Simulation summary

r²SCAN+rVV10 gives K4HgAs2 (space group R-3m, no. 166) a root mean square atomic displacement (K, ∥ c, 298 K) of 0.197 angstrom, a K RMS displacement ⊥ c at 298 K of 0.166 angstrom, a root mean square atomic displacement (Hg, ∥ c, 298 K) of 0.134 angstrom, a Hg RMS displacement ⊥ c at 298 K of 0.155 angstrom, a root mean square atomic displacement (As, ∥ c, 298 K) of 0.135 angstrom and an As RMS displacement ⊥ c at 298 K of 0.157 angstrom. r²SCAN predicts that ScTaSi2O8 (space group I-4m2) has a root mean square atomic displacement (O, ∥ c, 298 K) of 0.063 angstrom and an O RMS displacement ⊥ c at 298 K of 0.075 angstrom. r²SCAN+rVV10 gives Ba3Mg2Sb4 (space group C2/m, no. 12) a u_rms(Ba) along a at 298 K of 0.114 angstrom, an RMS atomic displacement (Ba, b axis, 298 K) of 0.111 angstrom, a root mean square atomic displacement (Ba, ∥ c, 298 K) of 0.119 angstrom, a u_rms(Mg) along a at 298 K of 0.116 angstrom, an RMS atomic displacement (Mg, b axis, 298 K) of 0.113 angstrom and a root mean square atomic displacement (Mg, ∥ c, 298 K) of 0.118 angstrom. r²SCAN+U gives MnTi(BO3)2 (space group R-3, no. 148) a root mean square atomic displacement (O, ∥ c, 298 K) of 0.086 angstrom and an O RMS displacement ⊥ c at 298 K of 0.068 angstrom.